Computed values

## sphalerite-type cadmium(II) selenide, +1.5% uniaxial strain along [001]
vdW-DF-C09 results
lowest optical phonon frequency at Γ (imaginary shown as negative): 178.6 cm^-1

## MnFeNi2 (Pmm2), -3.6% uniaxial strain along [100], other dimensions held
DFT (PBEsol) results
remark: doubtful
net spin moment: 1.0 μB/atom